| Compound | Symmetry | Method | Theoretical least direct gap [eV] |
|---|---|---|---|
| BeKPO4 | Pna2_1, orthorhombic | hybrid DFT (HSE06) | 7.21 |